Simulation summary

Cd₂SnSiAs₄ [#121], electron transport
functional: r²SCAN + SOC
remark: The undoped crystal's own electrons and holes change the coefficient by 10 μV/K or more up to 10¹⁹ per cm³ at 300 K, up to 10¹⁹ at 600 K and up to 10²⁰ at 900 K, and the second set's often at heavier doping and lower temperature too. Those values hang on the gap, and on giving electrons and holes the same relaxation time. r2SCAN usually makes a gap too narrow
thermoelectric power (TEP) at 900 K with doping of 1e+18 per cubic centimetre: -41 μV K⁻¹
thermoelectric power (TEP) at 900 K with doping of 1e+19 per cubic centimetre: -53 μV K⁻¹
thermoelectric power (TEP) at 900 K with doping of 1e+20 per cubic centimetre: -111 μV K⁻¹

Ag2CO3 [P21/m]
functional: r2SCAN meta-GGA
peak center of the strongest Raman line: 53 1/cm
area percentage of the strongest Raman peak: 16
scattering efficiency of the strongest Raman-active phonon: 190 ×10⁻⁹ per cm per sr
Raman efficiency summed over all modes: 1200 ×10⁻⁹ per cm per sr
average electronic dielectric constant: 4.23